Computed values

Ti2BiNaO6 (C2/m)
functional: DFT-r2SCAN
E_f: -2.58 eV atom⁻¹

AlZnPd2Sr (I-4m2)
functional: DFT-PBEsol
remark: without LO-TO splitting
highest optical phonon frequency at Γ: 266 cm-1

SrGeF (R-3m)
functional: DFT-HSE06
lattice parameter a: 4.087 Å
lattice parameter c: 26.17 Å
calculated density: 4.718 g/cm3
average nearest-neighbour interatomic distance: 2.533 Å
shortest Sr nearest-neighbour distance: 2.517 Å
distance from Sr to its farthest first-shell neighbor: 2.521 Å

Rh2B (Pnnm), at 4 GPa
functional: DFT-PBEsol
volume: 11.6 Å³ per atom

HfLaPO6 (P312)
functional: HSE12s
calculated direct gap Eg,dir: 5.352 eV
harmonic average of the effective mass of holes over crystal directions: 1.175 m0

ordered NbSn1.5Ge0.5 (Fdd2)
functional: DFT-r2SCAN
distance from Ge to its farthest first-shell neighbor: 2.874 Å

Al3AgCo2 (P3m1), at the lattice parameters of Co2CuAl3
functional: v2-sregTM
net magnetization: 0.54 μB per atom

Pd5Co3 (P2/m)
functional: DFT-HSE06
remark: not the ground state
calculated energy gap: 0.00 eV

WMoS4 (Cm)
functional: r²SCAN+D3(BJ)
E_f: -1.02 eV atom⁻¹

SnMg3Si2O8 (C2/m), under biaxial strain of +1% in the (100) plane
functional: SevenNet-0 (machine-learned potential)
E(ε) − E(0): 1.314 meV per atom
direction-averaged in-plane stress σip (positive for tension): 1.679 GPa

GaAlPd5Ag (I4mm)
functional: PET-OMat-S (machine-learned potential)
volume: 15.3 Å³ per atom

NiCuIr4W2 (P4/nmm), under biaxial strain of -1.5% in the (001) plane
functional: DFT-PBEsol
volume: 13.5 Å³ per atom